First-principles data

ordered SnSe1.5S0.5, two-dimensional crystal; PET-OMat-S (machine-learned potential); formation enthalpy: -0.35 eV/atom
GaAlNSb in Cm; PET-MAD-S 1.6 (machine-learned potential); formation enthalpy: -0.38 eV/atom
GeSc2Se2Te2 in P1; PET-OMAD-S (machine-learned potential); formation enthalpy: -0.97 eV/atom
AsB4P2Sb in Pmm2; DFT (PBEsol); formation enthalpy: -0.05 eV/atom
GaScSe2Te in R3m; MACE-MPA-0 (machine-learned potential) (remark: doubtful: it includes the strain energy of another functional's geometry); formation enthalpy: -0.93 eV/atom
KScTi2O6 in Amm2; LAK (remark: doubtful: it includes the strain energy of another functional's geometry); formation enthalpy: -3.23 eV/atom
Br3Cs2F3Pb2 in Pmm2; DFT (PBEsol); formation enthalpy: -1.89 eV/atom
AlBN2 in P-6m2; rVV10; formation enthalpy: -0.50 eV/atom
C5Ge3Pb4Sn4 in P3m1; rev-vdW-DF2; formation enthalpy: 0.91 eV/atom
ZrSiC2 in P3m1; SevenNet-0 (machine-learned potential); formation enthalpy: -0.12 eV/atom
Sb3B5N8 in P3m1; DFT-LDA (remark: doubtful: it includes the strain energy of another functional's geometry); formation enthalpy: -0.17 eV/atom
Ge2HfNiSi2 in C2; DFT (PBE); formation enthalpy: -0.06 eV/atom